r2SCAN on HSE06 geometries run on o-HfO2 [No. 29], substitutional C on the O site neighboring substitutional Zr on the Hf site (CO–ZrHf), charge -1, spin 1/2, on the O site with 4 Hf at a mean 2.18 Å, about C1 symmetry, nucleus: O with 3 Hf at 2.02 to 2.16 Å, 2.84 Å from the atom with the most spin (remark: this charge is never the stable one; the electron may be partly the host's own; in a test radical the isotropic part was over 25% off the all-electron value) finished: isotropic part of the ¹⁷O hyperfine tensor = -7.00 MHz, anisotropic part b of the ¹⁷O hyperfine interaction (A∥ = a_iso + 2b) = -3.06 MHz
ωB97M-V//r2SCAN+rVV10 run on ZrCp(NMe2)3 adsorbed on bare hexagonal La2O3(0001), molecularly adsorbed at 0.83 per nm² (remark: not checked against measurements) finished: ΔE_ads (negative means binding) = -2.45 eV
r²SCAN run on hafnium nitride (HfN) [No. 225], V_Hf–He complex, He coordinated by 6 N, vacancy formation energy included, He referenced to He gas and removed Hf to elemental Hf (remark: not checked against measurements) finished: solution energy E_sol excluding zero-point energy = 2.03 eV, ZPE-corrected solution energy = 2.12 eV
GGA-PBEsol run on In solute atom in the Σ9 (114)/[1-10] symmetric tilt GB of face-centred cubic Cu, areal solute density 1/1.08 nm⁻² (remark: the same calculation in r2SCAN missed its lab check) finished: ΔE_seg for the most stable segregation site, bulk Cu substitutional reference (negative = attractive) = -0.63 eV
PBEsol on HSE06 geometries run on 4H-SiC [P63mc], Mg on Si's site next to Sc on Si's site, 4H polytype, charge 0, spin 3/2, on the hexagonal site of Si and the quasi-cubic site of Si, about Cs symmetry, nucleus: C with 2 Si at 1.82 Å, 1 Mg at 2.08 Å and 1 Sc at 2.10 Å, with the most spin (remark: the ground state is unsure) finished: carbon-13 contact hyperfine coupling = 10.7 MHz, dipolar ¹³C hyperfine coupling constant T (A∥ = a_iso + 2T) = 13.3 MHz, spin-up minus spin-down electron count in the atom's Voronoi cell = 0.494 electrons
r2SCAN+rVV10 run on bare β-Si3N4(0001), band of the Si-C stretch of CH3 bonded to two Si (one mode per cell) at the reacting site after the step SiMe3(NMe2) → SiMe3* + NMe2*, 1.5 nm² cell (remark: the product may have lower forms; less sure, as it couples to atoms that were held) finished: share of the assigned vibration in the band = 65 %
rev-vdW-DF2 run on a-Al2O3 (7.2 OH/nm²), band of the O-H stretch of OH bonded to Al (the lower in wavenumber of 2 such; one mode per cell) at the reacting site before the step O-H* + HfCl4 → O-HfCl3* + HCl, cell area 1.1 nm² (remark: such values missed their lab check in r2SCAN+rVV10; one small patch, and a learned potential made the glass; other bonds also changed, which the equation doesn't show) finished: harmonic frequency = 3722 cm⁻¹
ωB97M-V//ωB97X-D3(BJ) run on reaction of Si(CH3)2(OH)2 with H2O to form Si(CH3)(OH)3 and CH4 in the gas phase (remark: this method missed its lab check on activation energies) finished: singlet TS enthalpy relative to isolated reactants (T = 298 K) = 163.1 kJ mol⁻¹
optB88-vdW on rev-vdW-DF2 geometries run on bare monoclinic ZrO2(001), ordered monolayer of the sulfonic acid C6H6O3S (R-SO3H → RSO3* + H*, R = phenyl, H* on a surface anion), 2.48 molecules per nm², 2 per cell (remark: this kind of calculation missed its lab check; such changes were mostly too negative; the surface may rebuild to a lower form; includes a rearrangement of the surface) finished: vacuum level shift ΔE_vac on coating, excluding band bending = -0.96 eV
optB88-vdW//rev-vdW-DF2 run on the reaction RhCl(CO)2* → RhCl(CO)* + CO* on Al/Rh-terminated RhAl(110) precovered with 5.9 CH3 per nm², 1.01 nm² cell (remark: the same calculation in rev-vdW-DF2 missed its lab check on clean surfaces' barriers) finished: difference in gas-referenced transition-state energy between the covered and clean surfaces (covered − clean) = 0.82 eV
PW6B95-D3(BJ)//ωB97X-D3(BJ) run on gas-phase ligand exchange NbH3Cp2 + AlCl3 → NbH3CpCl + AlCpCl2 (remark: not checked against measurements) finished: enthalpy of the singlet transition state for step 2 of 2 relative to the separated reactants at 298 K = 39.3 kJ mol⁻¹
r²SCAN run on indium phosphide (InP) [No. 216], ordered substitutional alloy with Bi occupying 1/8 of the P sites, F-43m In8P7Bi cell, zero net charge, (111)[11-2] shear deformation with all other strains free to relax finished: strain along the plane normal under 1.4% shear = 0.0 %, strain along the plane normal under 3.5% shear = 0.0 %, strain along the plane normal under 7% shear = 0.0 %, strain along the plane normal under 10.5% shear = 0.0 %, strain along the plane normal under 14% shear = 0.0 %, strain along the plane normal under 17.5% shear = -0.1 %
optB88-vdW//rev-vdW-DF2 run on the reaction Ir(CH2CHCH2)3* → Ir(CH2CHCH2)2* + CH2CHCH2* on Ir(100) (remark: the same calculation in rev-vdW-DF2 missed its lab check) finished: Ea from the adsorbed reactant = 0.53 eV, transition-state level on the energy profile, with the gas-phase reactant as zero = -1.26 eV
GGA-PBEsol run on diffusion of the interstitial O along the coincidence interface of tetragonal WSi2(110) with Ti-terminated TiN(111), matched at 4:9 surface cells, rotated by 0.2°, TiN strained by 1.2% and 0.4% (remark: the same calculation in r2SCAN missed its lab check; an idealized interface) finished: activation energy for migration along [-111] = 1.62 eV, migration barrier in the plane, perpendicular to [-111] = 1.62 eV, minimum migration barrier over directions, relative to the bulk value = 0.66 eV, migration barrier in the easiest direction minus the bulk's, plus the segregation energy = -3.07 eV
PBEsol ΔSCF on r2SCAN+rVV10 geometries run on hydroxyl-terminated wurtzite ZnO(0001) with bridging OH at a surface density of 5.6 nm⁻², C atom (in C9H21O3Ti; bonded to H, O and 2 C; C-O 1.41 Å, C-C 1.52 Å; one of 2 alike) of the adsorbed product of the step O-H* + Ti(OiPr)4 → O-Ti(OiPr)3* + iPrOH, surface coverage 0.92 nm⁻² (remark: its lab check passed, but had no case like this; the slab has an unscreened polarization field; the slab's own field lowers the top's lines by roughly 0.2 eV against the substrate's; the product may have lower forms) finished: C 1s binding energy (referenced to the vacuum level of the adsorbate-free surface, calibrated to one measured line) = 289.08 eV
transition-state theory with Eckart tunneling on PBE0-D3(BJ)//ωB97X-D3(BJ) run on exchange reaction Pt(CH2CHCH2)2(g) + GeH4(g) → PtH(CH2CHCH2)(g) + GeH3CH2CHCH2(g) (remark: not checked against measurements) finished: log₁₀[k∞(100 °C)/(cm³ molec⁻¹ s⁻¹)] = -24.0, log₁₀[k∞(200 °C)/(cm³ molec⁻¹ s⁻¹)] = -21.7, log₁₀[k∞(300 °C)/(cm³ molec⁻¹ s⁻¹)] = -20.3, log₁₀[k∞(400 °C)/(cm³ molec⁻¹ s⁻¹)] = -19.2